Formula, Space group, Case, Functional, Result
LuMnHg2, P4/mmm, -2% biaxial strain in the (100) plane, MACE-MPA-0 (machine-learned potential), "strain energy 2.916 meV/atom; average in-plane normal stress (+ tensile, − compressive) -0.933 GPa"
VTa2NbC4, Pmm2, -1.5% uniaxial strain along [100], r2SCAN, strain energy 4.000 meV/atom; applied uniaxial stress (σ > 0 for tension) -7.575 GPa
InAl3P2As2, Pmm2, ε_biax = +1.5% in the (010) plane, MACE-MPA-0 (machine-learned potential), "strain energy 4.902 meV/atom; average in-plane normal stress (+ tensile, − compressive) 2.218 GPa"
Ba3TaTi2O9, P4/mmm, +1.5% uniaxial strain parallel to [110], MACE-MPA-0 (machine-learned potential), strain energy 2.260 meV/atom; applied uniaxial stress (σ > 0 for tension) 3.522 GPa
ordered InP0.4As0.6, R3m, ε_biax = -0.75% in the (11-20) plane, GFN1-xTB (tight binding), "strain energy 0.800 meV/atom; average in-plane normal stress (+ tensile, − compressive) -0.626 GPa"
InGa2AlP4, Pm, ε_biax = +0.5% in the (010) plane, PBE, "strain energy 0.481 meV/atom; average in-plane normal stress (+ tensile, − compressive) 0.772 GPa"
SnGe3Si8, P3m1, +1% uniaxial strain parallel to [0001], GFN1-xTB (tight binding), strain energy 0.848 meV/atom; applied uniaxial stress (σ > 0 for tension) 1.154 GPa
La2ScAlO6, I4/m, ε_biax = +0.5% in the (100) plane, PET-MAD-S 1.6 (machine-learned potential), "strain energy 0.687 meV/atom; average in-plane normal stress (+ tensile, − compressive) 1.797 GPa"
MoIrCoNi, Pmmm, +4.5% shear strain between [100] and [001], MACE-MPA-0 (machine-learned potential), strain energy 10.57 meV/atom; shear stress 5.885 GPa
In8Te3Se3S2, P3m1, "+2.4% shear, axes [11-20] and [0001]", PET-MAD-S 1.6+D3(BJ) (machine-learned potential), strain energy 0.463 meV/atom; shear stress 0.209 GPa
Cd2Hg2SeTe3, R3m, "+1.5% (0001) biaxial strain, out-of-plane dimension fixed", PBE, "strain energy 3.999 meV/atom; average in-plane normal stress (+ tensile, − compressive) 1.178 GPa"
TiNbSi4, F222, -0.75% uniaxial strain parallel to [001], SevenNet-l3i5 (machine-learned potential), strain energy 0.802 meV/atom; applied uniaxial stress (σ > 0 for tension) -2.372 GPa